Calculated properties

Task: estimate the HSE06 result for a titanium–nitrogen defect pair (Ti_Hf–N_i) in monoclinic hafnium(IV) oxide (space group P21/c) (remark: Ti_Hf–N_i can rearrange into a lower defect; N_i can rearrange into a lower defect).
Answer: binding energy (positive if they attract) (Fermi level at mid-gap) 0.39 eV and binding energy (positive if they attract) (between neutral defects) 0.35 eV